Computed values

alpha-quartz SiO₂, hydrogen at an interstitial site adjacent to magnesium incorporated on the silicon sublattice (Hᵢ–Mg_Si), charge 0, spin 1/2, about C1 symmetry, nucleus: O with 2 Si at 1.61 to 1.62 Å, 5.06 Å from the atom with the most spin | r2SCAN on HSE06 geometries (remark: in a test radical the isotropic part was over 25% off the all-electron value) | isotropic part of the ¹⁷O hyperfine tensor: -8.58 MHz | ¹⁷O anisotropic HFCC A_aniso (A∥ = A_iso + 2A_aniso): -8.11 MHz
Ru(0001) + 6.0 Cl nm⁻² (terrace), etch step *RuOCl2 + *Cl → RuOCl3(g) (the Ru is an adatom, and takes Cl from the terrace), 1.01 nm^2 surface supercell | r2SCAN+rVV10 (remark: not checked against measurements; the open-shell product is less sure) | effective activation energy E_a,eff (largest uphill climb from any state to a later one, desorption included): 4.49 eV
atomic H adsorbed on Co/Si-terminated CoSi(100) precovered with 7.7 O per nm², 1.17 nm² cell | RPBE//rev-vdW-DF2 (remark: the same calculation in rev-vdW-DF2 missed its lab check on clean surfaces; the surface itself rearranges; the layer rearranges into a lower form than its reference; an adsorbed state may be short-lived; the layer has a lower arrangement that the search missed) | H₂(g)-referenced formation energy: -0.32 eV | change in adsorption energy relative to the clean surface (positive = weaker binding): -0.21 eV
hexagonal MoSi₂(10-11) surface (Si-terminated) containing one Cl-on-Mo point defect at a depth of 1.2 Å, Cl moves off-site on relaxation | r2SCAN+rVV10 on rescaled rev-vdW-DF2 geometries (remark: the same calculation in rev-vdW-DF2 missed its lab check on pure metals; metastable, as the impurity lies lower away from the site) | substitution energy of Cl for Mo (Cl referenced to gas-phase HCl minus ½ H₂, Mo to solid Mo): 1.54 eV
gas-phase dissociation YH(vinyl)2⁻ → Y(vinyl)2 + H⁻ | ωB97M-V//ωB97X-D3(BJ) (remark: not checked against measurements) | energy change on dissociation at 0 K: 2.82 eV
3C-SiC (F-43m) containing 1.5×10²¹ cm⁻³ of substitutional As_C (3.12% of the C sublattice), non-SOC calculation, ordered array of neutral impurities, host at its undoped r2SCAN lattice constants | HSE06 on r2SCAN geometries (remark: this method missed its lab check) | theoretical shift in band-gap energy when the undoped host is given as many electrons, balanced by a uniform positive background charge: -0.052 eV | electron optical mass in the jellium-doped pure host at equal carrier density: 0.358 m_0 | Drude plasma frequency of the pristine host with the same electron concentration and a uniform compensating background: 2.41 eV
aqueous reaction H3PO4 + Si(OH)3(OSi(OH)2(OSi(OH)3)) → Si(OH)2(OSi(OH)3)(OP(O)(OH)2) + Si(OH)4, undissociated solutes at 1 mol L⁻¹ in pure water, no explicit solvent molecules | ωB97M-V/C-PCM//B3LYP-D4 (remark: checked against only a few measurements) | Δ_rG(25 °C): -0.2 kJ/mol
isolated slab of 6 cation layers cleaved from bulk rutile GeO₂ (P42/mnm) along the (101) plane, 2×1 in-plane cell, uptake of 5 H₂O per face per 46 Å² | one-shot HSE06 on r2SCAN+rVV10 orbitals and geometries (remark: this method missed its lab check; some molecules are loosely bound and turn easily; sensitive to the arrangement of H; the k-mesh can miss a band edge) | ionization energy from the bulk VBM averaged over both surfaces: 7.84 eV
decomposition of adsorbed CHCHC to adsorbed CHC and adsorbed CH on the Ir(111) surface | harmonic transition-state theory on rev-vdW-DF2 (remark: this method missed its lab check on barriers) | base-10 logarithm of the forward reaction rate constant in s⁻¹ at 200 °C: 0.6 | base-10 logarithm of the forward reaction rate constant in s⁻¹ at 300 °C: 2.9 | base-10 logarithm of the forward reaction rate constant in s⁻¹ at 400 °C: 4.5 | log10 of the reverse rate coefficient in s⁻¹ per surface site at 300 °C, for unit coverages of the reacting species: 1.8
TS(Nb(CH₃)₃Cl₂ + SiH₄ → Nb(SiH₃)(CH₃)₂Cl₂ + CH₄, gas-phase silylation), singlet PES | ωB97X-D3(BJ) | imaginary frequency ν‡ (absolute value): 880 1/cm | additional inter-reactant Nb–H bond distance: 1.85 Å | bond order (Mayer) of the additional Nb···H bonding interaction between the reactants: 0.30 | total Hirshfeld charge of the reactant 1 fragment: -0.06 e
non-crystalline Ga-Zn oxide of metal composition Ga:Zn = 5:1, Ga atom (bonded to 4 O; to 5 O without the defect; 2.54 Å from the defect) at an O vacancy (charge +2; the missing O was bonded to 3 Ga and 1 Zn; nearest metals Ga at 1.9 Å, Zn at 2.4 Å, Ga at 2.4 Å, Ga at 2.5 Å and Ga at 3.2 Å) | HSE06 on r2SCAN geometries (remark: such values missed their lab check; a learned potential made the glass) | ⁷¹Ga C_Q: 24.5 MHz
gaseous ReO2F3⁻, doublet, anion of: trifluorodioxorhenium | ωB97X-D3(BJ) | largest ∠F–Re–O: 120 ° | θ(O–Re–O): 120 °